At the scalar-relativistic MP2 level, the isolated neutral Na–P diatomic system (head-on approach along the lowest potential curve found, at the stated c.m. energy) (remark: not checked against measurements) shows a closest-approach distance at 1 eV of 1.964 angstrom, a closest-approach distance at 3 eV of 1.767 angstrom, a closest-approach distance at 10 eV of 1.415 angstrom, a closest-approach distance at 30 eV of 1.077 angstrom, a closest-approach distance at 100 eV of 0.794 angstrom and a closest-approach distance at 300 eV of 0.586 angstrom.